Calculations on monoclinic MgMnPN<sub>3</sub> (Cc) with r2SCAN+rVV10 yield a calculated electronic band gap of 2.08 eV.
With r2SCAN, we obtain for Rb2KInF6 (P21/c) a crystallographic density D<sub>x</sub> of 3.88 g/cm3 and a cohesive energy of the solid of 4.00 eV per atom.